Crystal & Case & Method & Remark & Result \\
\hline
gas-phase reaction MoOF4 + B(OH)(OSiH3)2 → Mo(OB(OSiH3)2)(OH)F4 & second reactant: a molecular model of boron's hydroxyl; surface modeled: silica & ωB97X-D3(BJ) & - & H–O distance in the product (broken bond) 2.47 Å; Mayer bond order between the formerly bonded H and O atoms in the product 0.00; interatomic distance R(Mo-O) of the newly created bond in the product 1.87 Å; Mayer's bond order for the new molybdenum-oxygen bond in the reaction product 0.88; interatomic distance R(H-O) of the newly created bond in the product 0.98 Å; Mayer's bond order for the new hydrogen-oxygen bond in the reaction product 0.91 \\
substitutional F at a top-layer Ni site of the Ni-terminated δ-Ni2Si(100) surface & unit cell with b < a < c, F leaves the site during geometry optimization & BEEF-vdW on rescaled rev-vdW-DF2 geometries & the same calculation in rev-vdW-DF2 missed its lab check on pure metals & segregation energy E_seg with respect to the same type of site at a depth of 4.4 Å (negative if this site is favoured) -3.93 eV \\